Relaxed structures from a DFT study of interstitial Ga near the interface of amorphous Al2O3 on amorphous InGaZn4O7

They can include metastable forms and reference structures, such as a clean host or a free molecule. Learned potentials proposed many of the starting structures, and made any amorphous part.

A periodic cell (Al104Ga23In22O310Zn88, charge +3), relaxed in HSE06:
547
Lattice="11 11 0 -11 11 0 0 0 25.5228" pbc="T T T"
Zn 3.578 4.392 0.025
O -8.824 11.312 0.004
Al -7.384 12.342 0.043
Al 3.63 12.348 0.018
Zn 3.587 15.397 0.038
Zn 0.556 1.34 0.158
O -2.447 7.751 0.176
Zn 0.557 12.335 0.153
O -5.482 14.877 0.159
O 5.537 14.907 0.154
O -2.438 18.762 0.171
Al -0.313 4.593 0.327
Zn 2.258 6.964 0.327
Al -0.308 15.591 0.332
Zn 2.263 17.95 0.329
Zn -0.482 7.901 0.386
Zn -5.904 8.639 0.373
Zn 5.1 8.648 0.363
Zn -0.478 18.91 0.401
Ga -4.357 11.499 0.505
Ga 6.661 11.508 0.483
In -3.439 5.826 0.638
O -3.998 9.729 0.58
O 7.014 9.739 0.567
In -3.428 16.838 0.643
O -7.793 8.827 0.771
O 3.211 8.836 0.756
O 3.003 5.614 1.41
O -4.977 7.201 1.433
O 6.029 7.208 1.424
Zn -2.384 13.316 1.391
Zn 8.627 13.318 1.389
O 3.003 16.614 1.43
O -7.021 12.84 1.707
O 3.97 12.877 1.673
O -0.56 1.57 1.814
O -0.569 12.568 1.804
O -3.229 4.007 2.042
O -3.232 15.008 2.046
O -0.134 4.485 2.114
O 0.875 7.603 2.072
In -3.254 8.454 2.11
In 7.751 8.465 2.101
O -4.12 12.367 2.111
O 6.881 12.38 2.087
O -0.138 15.488 2.119
O 0.875 18.608 2.094
In -5.274 14.199 2.246
In 5.722 14.204 2.23
Zn 4.466 6.524 2.35
Zn -6.539 6.537 2.377
Zn 1.371 5.706 2.541
O -2.296 6.617 2.59
Zn -8.63 8.887 2.59
Zn 2.363 8.899 2.573
Zn 1.362 16.709 2.555
O -2.292 17.627 2.584
Zn -0.322 10.903 2.742
Zn 10.698 10.91 2.756
O -1.471 9.359 2.963
O -9.309 10.684 3.043
O 1.671 10.698 3.005
Ga 3.057 11.976 3.006
O -1.466 20.376 2.95
Zn 0.347 2.797 3.14
Ga -7.916 11.956 3.063
Zn 0.336 13.797 3.137
O 4.868 4.874 3.291
O 4.871 15.874 3.283
Zn -0.526 7.669 3.47
Zn -0.532 18.683 3.488
In -2.054 4.82 3.616
O -7.196 7.926 3.638
O 3.795 7.915 3.592
O 6.957 9.595 3.63
In -2.049 15.83 3.612
O -4.029 9.578 3.653
O 2.184 2.431 3.809
O 4.39 11.014 3.811
Zn 6.302 11.644 3.813
O 2.178 13.447 3.784
O -6.589 11.006 3.907
Zn -4.675 11.658 3.867
O 5.517 13.544 4.332
O 1.95 5.463 4.428
Zn -5.703 8.966 4.437
Zn 5.268 8.965 4.393
O -5.447 13.545 4.354
O 1.942 16.466 4.444
In 3.44 3.864 4.614
Ga -2.346 9.997 4.61
Ga 8.643 10.022 4.586
In 3.439 14.868 4.609
O -0.789 3.411 4.672
O -0.791 14.411 4.673
Zn -5.214 5.686 4.785
O 0.938 8.408 4.809
O -0.721 11.161 4.757
O 10.281 11.168 4.77
Zn -5.251 16.743 4.793
O 0.931 19.399 4.854
Zn 2.612 7.309 5.039
Zn -9.931 10.356 5.04
Zn 1.077 10.37 5.023
O -1.056 6.349 5.057
O -1.04 17.337 5.055
Zn 2.594 18.299 5.056
O -3.421 16.041 5.248
O -3.406 4.997 5.276
O 7.665 11.45 5.33
O -3.322 11.409 5.375
O -4.642 7.339 5.528
O 6.345 7.378 5.541
In 0.384 4.835 5.716
Zn 4.216 11.475 5.688
In 0.374 15.833 5.737
Zn -6.734 11.397 5.797
O -2.109 19.664 5.819
Ga -2.853 6.864 5.868
O -2.089 8.665 5.89
Zn -1.584 12.54 5.892
Zn 9.404 12.549 5.916
Ga -2.878 17.872 5.874
O 4.646 4.652 6.062
In 6.425 14.19 6.134
In -4.545 14.274 6.129
O 4.627 15.677 6.064
O 5.034 9.731 6.168
O -8.615 11.156 6.233
O 2.37 11.203 6.191
O -5.832 9.687 6.275
In -0.193 7.979 6.527
In -0.263 18.947 6.539
O 1.776 3.558 6.652
O 1.78 14.577 6.664
O 3.23 7.692 6.823
Zn 6.579 10.817 6.84
Zn -4.329 10.79 6.939
O 3.213 18.676 6.865
Zn 1.468 1.633 6.994
O 5.336 12.458 6.975
Zn 1.484 12.652 7.01
Zn -5.794 7.949 7.107
O -5.612 12.453 7.065
O -2.801 13.518 7.069
O 8.184 13.491 7.135
Zn 5.253 8.088 7.157
O 0.538 6.165 7.393
Zn 2.794 9.582 7.427
Zn -8.324 9.541 7.476
O 0.508 17.162 7.456
O -0.341 1.427 7.58
O 0.815 9.334 7.631
O -0.324 12.411 7.595
O -2.299 17.898 7.728
O 0.716 20.305 7.669
O -2.397 6.851 7.753
Zn 4.662 5.109 7.956
Zn 4.647 16.102 7.967
O 6.185 14.978 8.143
Zn 2.291 6.809 8.241
O -4.761 15.029 8.193
Zn 2.247 17.784 8.275
O 6.705 9.775 8.436
Ga 1.954 3.813 8.499
O 5.597 6.764 8.51
Zn -6.86 12.133 8.544
Zn -1.344 13.847 8.46
Ga 1.96 14.817 8.513
Zn -1.298 2.85 8.552
Zn -3.688 5.484 8.564
O -5.294 6.758 8.564
Zn 0.115 10.793 8.641
Zn 4.236 12.181 8.553
Zn -4.173 13.228 8.639
Zn -0.039 21.788 8.617
O -4.018 10.064 8.706
Zn -3.713 16.653 8.746
Zn 6.991 13.317 8.761
Zn -0.714 5.682 8.909
O -7.212 10.245 8.923
O 3.843 10.303 8.916
O -8.509 13.079 8.854
O 2.56 13.115 8.876
In -2.721 8.499 9.007
In 8.209 8.573 8.976
Zn -0.744 16.736 8.972
O 3.088 5.103 9.081
O 3.096 16.12 9.108
O -2.233 15.518 9.342
O 0.373 3.96 9.407
O -2.235 4.525 9.363
O 0.356 14.957 9.372
O -1.435 9.997 9.665
O 9.455 10.066 9.716
O 2.511 7.669 9.905
O -5.439 12.354 9.939
O 5.68 12.43 9.915
O -2.608 12.976 9.902
O 2.281 18.669 9.936
Zn -5.389 10.303 10.109
Zn 5.687 10.294 10.117
O 8.554 13.068 10.06
O -0.416 7.044 10.226
O -9.897 10.935 10.204
O 1.224 10.956 10.255
Zn -5.439 7.295 10.41
Zn 5.501 7.29 10.371
O -3.456 18.17 10.352
Ga -2.405 11.286 10.566
In -8.236 9.577 10.671
In 2.885 9.604 10.687
O -3.468 7.655 10.767
Ga 8.568 11.392 10.813
O -0.541 17.536 10.759
In -8.98 12.679 10.924
Ga -2.671 14.602 10.875
In 2.214 12.673 10.966
Ga -2.586 3.689 11.115
Ga 1.19 7.252 11.073
Zn 3.469 5.107 11.223
O -6.224 8.909 11.245
Ga 1.108 18.169 11.229
O 4.806 8.851 11.258
Ga -5.727 13.474 11.343
Zn 0.444 15.352 11.307
Zn 3.519 16.076 11.256
Zn 0.409 4.429 11.377
Zn -0.185 9.969 11.399
O 7.145 10.491 11.405
Ga 5.444 13.482 11.395
O -7.397 14.17 11.398
O 6.609 14.934 11.365
Zn -0.225 21.016 11.432
O 3.748 14.175 11.485
O -4.387 14.76 11.457
Zn -1.814 6.907 11.623
O -3.782 10.656 11.664
Zn -2.161 18.25 11.749
O 3.546 11.308 11.818
O -1.134 11.603 11.845
O -1.404 4.95 11.857
O 4.978 6.123 11.928
O -6.027 6.182 11.938
O -7.803 11.244 11.882
O 1.251 8.814 12.022
O 1.737 5.753 12.079
O 9.821 11.517 12.126
O -1.336 14.918 12.09
O 1.78 16.673 12.127
O 1.132 19.787 12.063
O 0.729 2.704 12.168
O 0.925 13.673 12.232
O -1.486 8.668 12.55
Zn -3.423 8.847 12.484
O -1.616 19.808 12.709
Zn -4.507 5.322 12.813
Zn -4.542 16.252 12.784
O -2.535 2.676 12.898
Ga -0.843 13.071 12.89
Zn -6.327 7.855 12.982
Zn 4.76 7.858 12.992
O -5.577 12.446 12.981
Ga -0.8 2.032 13.149
Zn 7.69 9.704 13.056
O 5.654 12.663 13.141
Ga -3.867 11.737 13.167
Al -7.099 11.477 13.428
Al 4.18 11.522 13.418
O -2.748 13.13 13.361
O -2.937 17.282 13.448
O -2.994 6.309 13.627
Zn -1.238 16.349 13.563
Zn 0.067 8.578 13.682
Zn -0.011 19.598 13.735
Zn -1.342 5.328 13.831
O 3.021 7.563 13.879
O 2.974 18.525 13.876
Al 2.067 6.066 14.036
O -4.641 8.385 14.036
Al 2.023 17.024 14.043
Zn 1.617 2.747 14.132
O 6.401 8.337 14.109
Ga 7.13 13.457 14.135
Zn 4.331 14.231 14.125
O 2.854 4.428 14.236
O 0.258 6.685 14.238
Zn 1.637 13.562 14.153
Zn -6.507 14.141 14.241
O 0.183 17.603 14.162
O 4.268 9.972 14.327
O 2.719 15.372 14.259
O 0.234 1.272 14.407
O -0.451 3.77 14.397
O -6.824 9.965 14.366
O 0.018 12.431 14.385
O 3.248 12.598 14.351
O -7.793 12.683 14.39
O -4.627 15.149 14.447
O 6.186 15.095 14.355
O 7.186 10.691 14.648
O -3.85 10.719 14.685
O 1.231 9.743 14.76
O -1.274 14.875 14.791
O 1.225 20.631 14.847
Al 2.841 8.978 14.922
Ga -3.021 14.22 14.882
Al -3.349 18.319 14.919
Al -3.448 7.362 15.009
Al -8.182 8.882 14.983
Al -5.271 9.79 15.293
Al 5.798 9.767 15.291
Al 0.295 11.101 15.468
Al -10.629 11.033 15.561
O 7.814 12.924 15.781
O -1.822 18.802 15.767
O -1.987 7.858 15.873
O 1.753 17.015 15.924
O 4.369 5.743 16.013
O 1.863 6.009 15.973
O -1.314 10.448 15.96
O 9.708 10.447 15.957
Al 8.121 11.216 16.012
O 4.293 16.696 16.003
Al 0.128 17.767 16.037
Al -0.21 3.798 16.115
Al 2.994 4.465 16.143
Al 0.241 6.719 16.058
Al -2.905 11.174 16.126
O -3.168 12.867 16.104
Al 2.921 15.454 16.142
Al 5.872 15.8 16.075
Al -5.09 15.873 16.106
O 1.525 3.284 16.25
O -4.279 6.418 16.197
O -6.313 14.293 16.224
O 1.401 14.294 16.215
O 4.592 14.262 16.181
O -4.118 17.425 16.211
Al -0.298 14.87 16.266
O -0.855 5.448 16.598
O -7.818 8.392 16.613
O 3.17 8.464 16.565
O -5.662 11.177 16.607
O 5.321 11.164 16.581
O -4.65 8.902 16.68
O 6.43 8.928 16.719
O -0.816 16.509 16.816
O -3.492 15.179 16.904
O -3.587 4.208 16.978
O 0.362 8.217 17.026
Al -1.243 8.983 16.973
O 0.908 11.593 16.955
Al -1.245 19.989 16.96
O -10.074 11.567 17.055
Al 4.836 12.793 17.127
O 0.357 19.234 17.059
O -1.144 2.922 17.248
Al -6.095 12.813 17.183
Al 3.517 6.519 17.409
O -1.122 13.918 17.403
Al 3.516 17.483 17.435
Al 1.654 2.02 17.519
Al 1.595 13.026 17.515
Al 7.967 13.578 17.534
Al -2.391 5.36 17.575
Al -2.4 16.387 17.641
O 7.737 11.042 17.745
Al -4.595 7.435 17.781
Al 6.44 7.494 17.811
Al 1.933 8.692 17.821
O -3.279 10.902 17.839
Al -3.002 13.587 17.752
O 3.089 4.753 17.925
O 3.267 12.559 17.933
O 3.003 15.73 17.916
Al 1.928 19.651 17.867
Al -4.946 10.221 18.023
Al 6.087 10.275 18
O -7.681 12.564 17.954
O 6.174 13.368 18.206
O -4.795 13.42 18.3
O -5.966 6.493 18.428
O 5.047 6.563 18.416
O -3.211 6.601 18.543
O 2.432 7.231 18.616
O -3.233 17.6 18.6
O 2.428 18.189 18.642
O -1.449 9.428 18.684
O -1.536 20.424 18.656
O -8.764 10.052 18.844
O 2.188 10.08 18.83
O 1.112 2.959 18.906
O 1.109 13.929 18.949
Al -0.782 3.081 19.104
O -1.809 4.588 19.123
O -5.1 8.781 19.061
O 5.966 8.839 19.078
O 8.804 12.917 19.082
Al 8.943 11.155 19.242
O -2.184 12.851 19.201
Al -0.776 14.053 19.204
O -1.927 15.51 19.183
Al -2.055 11.09 19.304
O -5.901 11.154 19.348
O 5.081 11.163 19.331
Al -7.665 11.365 19.267
Al 3.317 11.373 19.252
Al 2.512 4.195 19.469
Al 2.502 15.179 19.491
Al 5.748 14.112 19.729
Al -5.288 14.13 19.814
O -4.536 4.703 20.072
O 1.153 5.294 20.071
Al -5.809 5.93 20.095
Al 5.184 5.97 20.079
Al -0.967 8.499 20.086
O -7.078 14.12 20.125
O 3.948 14.122 20.102
O -4.571 15.721 20.103
O 1.129 16.281 20.083
O 0.726 19.418 20.119
Al -1.005 19.502 20.056
Al -2.822 5.635 20.16
O 0.755 8.407 20.168
Al -2.857 16.632 20.218
Al 2.044 6.966 20.332
O -0.315 11.244 20.297
O 10.67 11.25 20.252
Al 2.022 17.951 20.345
Al -9.819 10.15 20.418
Al 1.192 10.148 20.438
O -1.686 7.014 20.469
O -1.666 17.988 20.474
O 3.573 5.601 20.632
Al -5.987 8.645 20.586
Al 5.043 8.668 20.579
O -3.261 10.765 20.598
O 7.753 10.819 20.552
O 3.565 16.584 20.641
O -8.563 11.437 20.796
O 2.455 11.427 20.801
O -0.437 3.021 20.934
Al -4.897 11.353 20.908
Al 6.106 11.366 20.87
O -7.712 8.337 20.986
O 3.319 8.348 20.975
O -0.437 14.021 21.003
O -5.157 7.166 21.195
O 5.862 7.183 21.188
O -5.134 13.073 21.205
O 5.905 13.086 21.154
Al 0.594 4.353 21.421
Al 0.591 15.37 21.458
O -1.486 20.186 21.637
Al -0.247 1.422 21.665
O -1.457 9.19 21.664
O -5.732 9.99 21.671
O 5.3 10.007 21.662
Al -0.244 12.405 21.712
Al 4.254 13.645 21.849
Al -6.815 13.645 21.882
O -2.62 5.559 22.031
O 2.213 3.744 22.056
O 1.844 6.638 22.135
O 2.202 14.76 22.062
O -2.636 16.567 22.058
O 1.824 17.632 22.143
Al -1.977 7.303 22.197
Al 8.408 10.493 22.218
Al -1.967 18.313 22.197
Al -2.597 10.467 22.256
O -10.059 10.078 22.35
O 0.96 10.081 22.374
Al 3.291 5.349 22.511
O -1.768 12.115 22.541
O 9.239 12.131 22.511
Al 3.288 16.342 22.517
Al -8.663 11.318 22.588
Al 2.363 11.325 22.59
Al 2.981 8.078 22.741
Al -8.034 8.072 22.752
O -7.068 12.152 22.804
O 3.966 12.162 22.781
O -6.295 15.092 22.831
O 4.72 15.095 22.814
O 1.059 1.616 22.947
O -0.197 4.807 22.954
O 7.635 7.94 23.012
O -3.373 7.956 23
O -4.173 11.318 23
O 6.844 11.333 22.986
O 1.078 12.612 22.967
O -0.215 15.831 22.978
Al -5.031 7.23 23.081
Al 5.979 7.227 23.085
O -6.795 6.838 23.165
O 4.217 6.839 23.159
Al -2.029 4.586 23.334
O -0.566 7.489 23.282
O -0.564 18.507 23.282
Al -0.377 9.308 23.369
Al -5.947 10.564 23.398
Al 5.077 10.575 23.384
O -3.439 14.386 23.4
O 7.567 14.39 23.392
Al -2.04 15.588 23.353
Al -0.383 20.32 23.369
O -7.755 9.845 23.493
O 3.269 9.853 23.484
Al -3.112 12.661 23.543
Al 7.907 12.669 23.532
Al 0.823 6.356 23.641
Al 0.812 17.362 23.656
Al 1.639 3.272 23.78
Al 1.66 14.271 23.785
O -2.032 9.938 23.913
O 8.967 9.954 23.885
Al -4.956 15.219 23.997
Al 6.055 15.229 23.984
O 2.283 5.097 24.085
O -5.248 8.869 24.095
O 5.763 8.877 24.085
O 2.285 16.102 24.098
O -4.465 5.894 24.204
O 1.934 7.879 24.203
O -4.472 16.884 24.22
O 1.925 18.874 24.216
Al 7.704 8.898 24.546
Al -3.306 8.888 24.557
O -8.006 13.734 24.788
O 3.03 13.746 24.765
Al -8.882 9.571 25.008
Al 2.125 9.576 24.991
O 0.379 3.17 25.092
O -1.922 4.754 25.116
O 0.303 9.546 25.083
O -5.956 11.404 25.093
O 5.061 11.414 25.078
O 0.402 14.173 25.1
O -1.923 15.743 25.131
O 0.297 20.552 25.08
O -2.998 12.478 25.267
O 8.03 12.483 25.256
O 0.353 6.152 25.412
O 0.348 17.158 25.426
O 2.187 11.321 25.503
